Computed values

## Si(100)-(2×1), with one F on each dimer atom, etch step F2(g) → F (on a further Si) + F (on the site's neighbour Si and the site's own Sn), with the surface's Si-Sn (the named bond) parted (the first reaction of F2 near the Sn-Si back bond of (*Si)2SnF2; once the site has reacted with 1 F2; Sn in place of the reacting Si atom), 1.18 nm² cell
r2SCAN+rVV10 results
change in outward dipole moment per cell from the initial surface to the adsorbed products: 0.09 e Å

## Ge(100)-(2×1), with one H on each dimer atom, etch step (*Ge)2(*GeH)GeF + H2O(g) → (*Ge)(*GeH)GeF(OH) + *GeH (H2O breaking the Ge-Ge back bond), 1.28 nm² cell
r2SCAN+rVV10 results
dipole change Δμ per cell along the outward surface normal (TS minus starting surface): 0.24 e Å
Hirshfeld partial charge on the reacting oxygen in the transition state: -0.20 e
Hirshfeld partial charge on the reacting hydrogen in the transition state: 0.03 e
change in outward dipole moment per cell from the initial surface to the adsorbed products: 0.11 e Å

## a-SiO2 (4.1 OH/nm²), etch step (*O)3SiF + HCl(g) + NH3(g) → (*O)2SiClF + *OH + NH3(g) (HCl breaking the Si-O back bond, with NH3 as the proton's relay), Si center, neighbors before reaction F (1.58 Å), O (1.60 Å), O (1.61 Å) and O (1.63 Å), scission of the 1.63 Å bond, 1.45 nm² cell
r2SCAN+rVV10 results
remark: one patch of a glass that a learned potential made; one site of one small amorphous model; the reference surface relaxed to a lower form; the saddle covers only a later part of the step; the surface is metastable, as it has a lower form
dipole change Δμ per cell along the outward surface normal (TS minus starting surface): -0.14 e Å